Relaxed structures from a DFT study of Be on Al's site at the Al core of the 30° Shockley partial in AlAs (F-43m)

They can include metastable forms and reference structures, such as a clean host or a free molecule. Learned potentials proposed many of the starting structures, and made any amorphous part.

The defect in the dipole's cell (Al287As288Be, charge +2, net moment 1 μB), relaxed in r2SCAN:
576
Lattice="21.4726 -19.6914 0.9582 20.3661 19.6914 -0.876 0 0 16.0645" pbc="T T T"
As 12.512 9.415 -0.373
Al 14.847 10.23 -0.259
Al 28.771 10.232 -0.311
As 17.217 6.143 -0.202
As 24.186 6.134 -0.164
Al 19.54 6.954 -0.168
Al 26.491 6.959 -0.217
As 19.512 9.411 -0.189
As 26.464 9.409 -0.231
Al 21.832 10.225 -0.182
As 14.871 12.701 -0.243
As 21.833 12.683 -0.155
Al 17.206 13.511 -0.168
Al 24.147 13.499 -0.183
As 21.946 2.856 -0.078
Al 17.287 3.688 -0.131
Al 24.25 3.68 -0.097
As 17.264 15.976 -0.088
As 24.169 15.957 -0.111
Al 19.602 16.806 -0.061
Al 15.242 0.416 0.044
As 12.996 -0.461 0.127
As 19.773 -0.414 0.06
As 26.799 -0.412 0.073
Al 22.082 0.402 0.054
Al 29.1 0.455 0.058
Al 19.907 -2.869 0.173
Al 13.018 -2.924 0.279
Al 26.921 -2.869 0.254
As 29.34 -6.959 0.391
As 31.687 -3.609 0.388
Al 10.746 -6.307 0.46
Al 31.665 -6.101 0.483
As 10.781 -3.897 0.466
As 8.405 -7.019 0.59
Al 6.102 -2.903 0.703
Al 34.034 -2.814 0.777
As 6.145 -0.431 0.842
Al 3.906 0.442 0.944
As 41.244 -0.42 1.042
As 34.141 -0.348 1.085
Al 38.944 0.417 1.093
As 4.235 2.884 1.196
Al 6.597 3.683 1.267
Al 34.542 3.763 1.434
As 6.654 6.144 1.371
As 34.588 6.203 1.492
Be 32.259 0.686 1.576
As 32.282 2.879 1.646
Al 9 6.927 1.555
Al 11.345 10.255 1.612
As 11.441 2.817 1.664
As 13.707 6.137 1.711
Al 29.961 7 1.665
As 29.946 9.443 1.678
As 9.595 -0.615 1.751
Al 13.765 3.678 1.787
Al 27.702 3.704 1.842
As 20.707 6.135 1.849
As 27.663 6.155 1.784
Al 16.037 6.955 1.791
Al 23.021 6.951 1.842
As 16.019 9.418 1.761
As 22.992 9.407 1.823
Al 18.348 10.229 1.815
Al 25.304 10.222 1.785
As 18.362 12.692 1.841
As 25.298 12.676 1.809
As 18.46 2.862 1.9
As 25.418 2.856 1.915
Al 20.775 3.679 1.917
Al 20.686 13.509 1.861
As 20.736 15.971 1.939
Al 23.058 16.803 1.922
Al 25.583 0.403 2.049
As 16.313 -0.414 2.107
As 23.279 -0.421 2.066
As 30.365 -0.333 2.086
Al 11.787 0.402 2.053
Al 18.617 0.41 2.066
As 18.757 -16.815 2.181
Al 21.079 -15.982 2.15
As 21.146 -13.523 2.235
Al 23.472 -12.704 2.248
As 21.089 -3.689 2.188
Al 16.443 -2.87 2.212
Al 23.405 -2.876 2.198
Al 16.535 -12.683 2.291
As 16.534 -10.232 2.323
As 23.497 -10.242 2.28
Al 18.85 -9.416 2.279
Al 25.826 -9.427 2.327
As 18.828 -6.961 2.266
As 25.826 -6.96 2.303
Al 14.185 -6.163 2.346
Al 21.145 -6.146 2.253
As 14.144 -3.706 2.306
As 28.137 -3.665 2.291
Al 30.46 -2.797 2.334
Al 28.155 -6.139 2.375
Al 9.565 -3.016 2.391
As 30.495 -10.284 2.472
Al 11.897 -9.447 2.457
As 11.883 -7.002 2.491
As 32.835 -6.952 2.519
Al 7.241 -6.209 2.609
Al 35.174 -6.156 2.709
As 7.255 -3.758 2.662
Al 7.497 0.413 2.729
As 35.22 -3.681 2.777
Al 37.576 -2.882 2.879
As 2.828 -0.423 2.958
Al 0.537 0.421 3.006
As 37.732 -0.415 3.069
Al 35.447 0.46 3.064
As 7.819 2.822 3.26
As 35.671 2.899 3.408
Al 33.439 7 3.521
Al 10.189 3.587 3.605
Al 31.114 3.768 3.616
As 10.182 6.072 3.592
As 12.512 9.414 3.643
As 31.125 6.203 3.656
Al 12.511 6.935 3.697
Al 28.781 10.242 3.698
As 14.946 2.856 3.835
As 17.211 6.135 3.814
As 24.192 6.137 3.849
Al 19.536 6.951 3.849
Al 26.496 6.966 3.794
As 19.513 9.411 3.826
As 26.471 9.418 3.783
Al 14.844 10.234 3.756
Al 21.834 10.228 3.833
As 14.863 12.707 3.77
Al 17.199 13.511 3.847
Al 24.162 13.51 3.832
As 21.951 2.858 3.935
As 28.858 2.889 3.857
Al 17.276 3.676 3.888
Al 24.252 3.682 3.913
As 21.844 12.69 3.859
As 17.251 15.977 3.925
As 24.215 15.974 3.902
Al 29.033 0.446 3.995
Al 19.587 16.804 3.955
As 19.809 -0.418 4.067
As 26.753 -0.422 4.082
Al 15.088 0.408 4.08
Al 22.108 0.405 4.059
As 22.219 -16.811 4.152
Al 17.621 -15.973 4.202
Al 24.554 -15.984 4.168
As 17.614 -3.695 4.215
As 24.59 -3.693 4.226
Al 19.92 -2.873 4.187
As 12.75 -0.429 4.189
As 17.673 -13.516 4.285
As 24.626 -13.525 4.259
Al 19.993 -12.696 4.251
Al 26.961 -12.714 4.327
As 20.006 -10.238 4.284
As 26.994 -10.247 4.348
Al 15.379 -9.425 4.343
Al 22.328 -9.423 4.284
As 15.357 -6.974 4.337
As 22.314 -6.963 4.269
Al 24.638 -6.154 4.296
Al 17.667 -6.15 4.276
Al 12.96 -2.883 4.298
Al 26.912 -2.878 4.262
As 13.071 -10.255 4.432
As 29.34 -6.958 4.408
As 31.688 -3.615 4.406
Al 29.329 -9.438 4.455
Al 10.69 -6.147 4.483
Al 31.668 -6.111 4.499
As 10.647 -3.658 4.496
As 8.398 -6.998 4.604
Al 6.174 -2.901 4.714
Al 34.048 -2.887 4.792
As 6.428 -0.435 4.808
Al 4.087 0.411 4.929
As 34.309 -0.415 5.098
As 41.184 -0.421 5.061
Al 38.892 0.425 5.106
As 4.265 2.868 5.202
Al 6.615 3.672 5.265
As 6.662 6.137 5.375
Al 34.595 3.779 5.45
As 34.592 6.215 5.517
Al 32.245 0.663 5.604
Al 9.004 6.927 5.564
Al 11.346 10.253 5.628
As 11.398 2.787 5.705
As 32.267 3.042 5.662
As 13.695 6.118 5.731
Al 29.955 6.998 5.677
As 29.944 9.441 5.688
Al 13.742 3.652 5.813
As 27.659 6.157 5.799
Al 16.029 6.945 5.806
As 16.016 9.41 5.773
As 22.99 9.405 5.838
Al 18.346 10.225 5.829
Al 25.303 10.218 5.8
As 25.293 12.671 5.83
As 18.465 2.862 5.913
As 25.41 2.858 5.932
Al 20.779 3.679 5.93
Al 27.692 3.708 5.857
As 20.708 6.134 5.863
Al 23.022 6.95 5.855
As 18.363 12.689 5.851
Al 20.688 13.509 5.872
As 20.74 15.971 5.943
Al 23.062 16.808 5.923
Al 18.629 0.409 6.047
As 16.332 -0.421 6.059
As 23.265 -0.423 6.088
As 30.177 -0.417 6.091
Al 25.563 0.406 6.068
As 18.743 -16.812 6.197
Al 21.069 -15.981 6.168
As 21.086 -3.69 6.209
Al 16.443 -2.876 6.21
Al 23.401 -2.878 6.215
As 21.139 -13.522 6.251
Al 16.542 -12.676 6.31
Al 23.465 -12.701 6.265
As 16.535 -10.227 6.345
As 23.492 -10.241 6.296
Al 18.852 -9.415 6.298
Al 25.821 -9.432 6.346
As 18.826 -6.96 6.288
As 25.817 -6.968 6.32
Al 14.188 -6.169 6.345
Al 21.144 -6.148 6.272
As 14.145 -3.714 6.283
As 28.114 -3.686 6.309
Al 11.66 0.388 6.272
Al 11.896 -9.452 6.438
As 11.885 -7.009 6.436
Al 28.146 -6.157 6.394
Al 30.448 -2.878 6.367
As 30.496 -10.284 6.485
As 32.835 -6.954 6.539
Al 7.236 -6.22 6.635
Al 9.538 -3.013 6.628
Al 35.175 -6.163 6.734
As 7.232 -3.774 6.715
As 35.22 -3.686 6.817
Al 37.578 -2.887 6.902
As 2.855 -0.415 6.902
Al 0.556 0.422 6.971
Al 7.366 0.436 6.951
As 37.733 -0.42 7.11
Al 35.458 0.466 7.183
As 9.54 -0.607 7.251
As 7.78 2.856 7.297
As 35.665 2.906 7.444
Al 33.434 7.023 7.546
Al 10.166 3.604 7.635
As 10.173 6.083 7.61
Al 31.089 3.791 7.706
As 31.118 6.225 7.68
Al 12.508 6.936 7.713
As 12.513 9.413 7.658
Al 28.771 10.23 7.711
As 14.969 2.858 7.848
As 17.217 6.143 7.829
Al 26.49 6.959 7.814
As 19.512 9.411 7.842
As 26.464 9.409 7.8
Al 14.848 10.227 7.771
Al 21.832 10.225 7.849
As 14.873 12.697 7.785
Al 24.147 13.499 7.849
As 28.843 2.893 7.874
Al 17.288 3.688 7.901
Al 24.247 3.679 7.935
As 24.186 6.133 7.867
Al 19.541 6.953 7.864
As 21.833 12.684 7.876
Al 17.208 13.507 7.862
As 17.269 15.972 7.937
As 24.168 15.957 7.919
As 21.945 2.855 7.953
Al 19.607 16.805 7.968
As 19.772 -0.415 8.088
As 26.725 -0.425 8.1
Al 15.244 0.416 8.076
Al 22.08 0.401 8.078
Al 28.992 0.458 8.066
As 22.227 -16.812 8.158
Al 17.623 -15.973 8.226
Al 24.562 -15.987 8.171
As 17.596 -3.687 8.233
As 24.584 -3.696 8.243
Al 19.907 -2.87 8.203
As 12.997 -0.461 8.159
As 17.674 -13.517 8.304
As 24.629 -13.528 8.266
Al 19.993 -12.698 8.269
Al 26.966 -12.726 8.337
As 20.007 -10.24 8.301
Al 22.328 -9.426 8.303
As 22.313 -6.966 8.286
Al 24.635 -6.157 8.314
Al 17.656 -6.144 8.294
Al 13.019 -2.924 8.31
Al 26.904 -2.882 8.285
As 26.995 -10.257 8.362
Al 15.37 -9.415 8.361
As 15.342 -6.962 8.357
As 29.338 -6.965 8.426
As 31.687 -3.621 8.438
As 13.052 -10.222 8.45
Al 29.328 -9.446 8.472
Al 10.746 -6.308 8.491
Al 31.666 -6.118 8.52
As 10.781 -3.898 8.497
As 8.405 -7.021 8.617
Al 6.102 -2.904 8.734
Al 34.045 -2.859 8.828
As 6.144 -0.431 8.872
Al 3.905 0.442 8.973
As 41.255 -0.42 9.064
Al 38.959 0.42 9.112
As 34.229 -0.387 9.16
As 4.235 2.884 9.227
Al 6.597 3.681 9.299
As 6.653 6.142 9.403
Al 34.574 3.783 9.488
As 34.593 6.218 9.532
Al 9 6.925 9.588
Al 11.346 10.248 9.646
As 11.441 2.816 9.696
As 32.256 3.046 9.702
As 13.707 6.136 9.744
Al 29.946 7.022 9.7
As 29.941 9.459 9.708
As 9.595 -0.616 9.783
Al 13.765 3.677 9.819
As 27.658 6.156 9.818
Al 16.038 6.954 9.823
As 16.02 9.417 9.793
Al 18.349 10.228 9.847
Al 25.305 10.222 9.817
As 25.298 12.676 9.841
As 18.461 2.862 9.933
Al 27.696 3.705 9.895
As 20.708 6.134 9.882
Al 23.022 6.95 9.875
As 22.992 9.406 9.855
As 18.362 12.691 9.873
Al 20.687 13.509 9.893
As 25.412 2.859 9.951
Al 20.777 3.678 9.951
As 20.736 15.971 9.97
Al 23.058 16.803 9.954
As 16.316 -0.413 10.139
As 23.255 -0.425 10.099
As 30.121 -0.427 10.1
Al 11.787 0.402 10.085
Al 18.621 0.41 10.098
Al 25.547 0.406 10.09
As 18.759 -16.814 10.211
Al 21.081 -15.983 10.18
As 21.083 -3.692 10.22
Al 16.444 -2.87 10.244
Al 23.397 -2.88 10.232
Al 32.263 0.677 10.158
As 21.144 -13.525 10.267
Al 16.542 -12.675 10.327
Al 23.47 -12.708 10.28
As 23.492 -10.247 10.312
Al 18.852 -9.415 10.312
As 18.826 -6.96 10.299
As 25.813 -6.974 10.336
Al 21.142 -6.148 10.286
As 14.145 -3.704 10.338
As 28.101 -3.695 10.328
As 16.536 -10.226 10.356
Al 25.82 -9.437 10.36
Al 14.185 -6.161 10.378
Al 28.14 -6.163 10.411
Al 9.565 -3.017 10.423
Al 30.426 -2.872 10.387
As 30.495 -10.287 10.505
Al 11.897 -9.443 10.491
As 11.883 -6.999 10.523
As 32.839 -6.96 10.555
Al 7.242 -6.211 10.639
Al 35.182 -6.174 10.744
As 7.254 -3.76 10.693
As 35.239 -3.704 10.817
Al 7.495 0.412 10.761
Al 37.596 -2.894 10.913
As 2.831 -0.424 10.989
Al 0.541 0.421 11.036
As 37.811 -0.434 11.103
Al 35.542 0.418 11.156
As 7.818 2.821 11.293
As 35.683 2.878 11.446
Al 10.189 3.586 11.638
As 10.181 6.07 11.625
Al 33.439 7.012 11.564
Al 31.106 3.848 11.727
As 31.108 6.268 11.7
Al 12.511 6.932 11.73
As 12.513 9.411 11.677
Al 28.779 10.246 11.735
As 17.212 6.135 11.847
Al 26.496 6.967 11.833
As 26.471 9.419 11.817
Al 14.846 10.229 11.791
As 14.867 12.699 11.809
As 14.946 2.856 11.868
As 28.869 2.878 11.892
Al 17.277 3.676 11.921
As 24.192 6.137 11.884
Al 19.536 6.951 11.882
As 19.513 9.411 11.858
Al 21.835 10.228 11.866
As 21.844 12.69 11.892
Al 17.202 13.506 11.883
Al 24.162 13.511 11.865
As 24.214 15.975 11.934
As 21.951 2.858 11.971
Al 24.252 3.682 11.955
As 17.257 15.97 11.965
Al 19.591 16.802 11.99
As 19.809 -0.417 12.105
As 26.693 -0.429 12.126
Al 15.09 0.409 12.113
Al 22.107 0.405 12.102
Al 28.965 0.419 12.101
As 22.22 -16.811 12.183
Al 17.627 -15.976 12.237
Al 24.554 -15.985 12.2
As 17.614 -3.693 12.249
Al 19.92 -2.872 12.222
As 12.751 -0.428 12.222
As 17.676 -13.518 12.318
As 24.626 -13.526 12.291
Al 19.995 -12.698 12.284
As 20.005 -10.239 12.317
Al 22.327 -9.426 12.318
As 22.309 -6.966 12.302
Al 24.632 -6.159 12.331
Al 17.668 -6.148 12.31
As 24.578 -3.699 12.261
Al 12.96 -2.882 12.331
Al 26.896 -2.882 12.306
Al 26.961 -12.715 12.36
As 26.994 -10.249 12.381
Al 15.381 -9.42 12.377
As 15.359 -6.97 12.37
As 29.341 -6.96 12.441
As 31.699 -3.616 12.441
As 13.073 -10.245 12.466
Al 29.329 -9.44 12.489
Al 10.69 -6.145 12.516
Al 31.67 -6.113 12.533
As 10.647 -3.656 12.528
As 8.397 -6.995 12.637
Al 6.173 -2.903 12.746
Al 34.071 -2.883 12.823
As 6.427 -0.436 12.841
Al 4.085 0.411 12.963
As 41.206 -0.425 13.099
Al 32.241 0.674 13.139
As 34.384 -0.436 13.154
Al 38.921 0.422 13.156
As 4.264 2.867 13.235
Al 6.614 3.672 13.298
As 6.662 6.137 13.408
Al 34.59 3.773 13.482
As 34.598 6.212 13.548
Al 9.004 6.927 13.597
As 11.398 2.787 13.737
As 32.283 3.026 13.687
Al 29.95 7.014 13.734
As 29.942 9.454 13.732
Al 11.346 10.255 13.661
Al 13.742 3.652 13.846
As 13.695 6.118 13.764
As 27.66 6.154 13.835
Al 16.029 6.945 13.84
As 16.017 9.409 13.809
Al 25.303 10.219 13.834
As 18.465 2.862 13.946
Al 27.705 3.702 13.895
As 20.708 6.135 13.897
Al 23.022 6.95 13.89
As 22.99 9.405 13.871
Al 18.346 10.225 13.863
As 18.363 12.688 13.888
As 25.293 12.672 13.863
Al 20.688 13.508 13.906
As 25.418 2.859 13.97
Al 20.778 3.679 13.965
As 20.74 15.97 13.98
Al 23.062 16.808 13.957
As 16.332 -0.42 14.092
As 23.267 -0.421 14.136
As 30.252 -0.378 14.09
Al 18.629 0.41 14.084
Al 25.567 0.407 14.133
As 18.751 -16.812 14.232
Al 21.074 -15.98 14.201
As 21.086 -3.689 14.244
Al 16.443 -2.875 14.244
As 21.142 -13.522 14.284
Al 16.543 -12.675 14.342
Al 23.467 -12.699 14.298
As 23.494 -10.239 14.329
Al 18.853 -9.414 14.332
As 18.827 -6.959 14.321
Al 21.144 -6.147 14.306
As 14.145 -3.712 14.316
As 28.122 -3.677 14.338
Al 23.401 -2.877 14.254
Al 11.66 0.388 14.304
As 16.537 -10.225 14.378
Al 25.823 -9.429 14.378
As 25.82 -6.964 14.352
Al 14.189 -6.167 14.378
Al 28.149 -6.147 14.425
Al 30.45 -2.835 14.383
As 30.496 -10.284 14.519
Al 11.896 -9.447 14.474
As 11.885 -7.005 14.47
As 32.836 -6.953 14.572
Al 7.236 -6.22 14.67
As 7.232 -3.774 14.748
Al 9.538 -3.013 14.661
Al 35.176 -6.161 14.768
As 35.223 -3.689 14.854
Al 37.579 -2.884 14.936
As 2.857 -0.416 14.94
Al 0.559 0.421 15.015
Al 7.365 0.436 14.984
As 37.746 -0.42 15.146
Al 35.463 0.454 15.242
As 9.54 -0.607 15.284
As 7.78 2.856 15.33
As 35.673 2.901 15.471
As 10.174 6.084 15.643
Al 33.434 7.021 15.575
Al 10.166 3.605 15.668
As 31.13 6.199 15.711
Al 12.508 6.937 15.745
Al 31.134 3.755 15.755
As 14.968 2.858 15.881
As 28.868 2.89 15.904
As 22.227 -16.812 16.193
Al 24.562 -15.986 16.206
Al 17.621 -15.973 16.258
As 17.677 -13.517 16.335
As 24.63 -13.526 16.299
Al 19.995 -12.696 16.302
As 20.01 -10.238 16.334
Al 22.331 -9.421 16.335
As 22.319 -6.962 16.318
Al 17.657 -6.144 16.327
Al 24.642 -6.149 16.347
As 17.596 -3.687 16.266
As 24.598 -3.688 16.276
Al 26.967 -12.723 16.37
As 26.996 -10.254 16.395
Al 15.37 -9.416 16.393
As 15.343 -6.962 16.389
As 13.053 -10.223 16.481
Al 29.329 -9.44 16.504
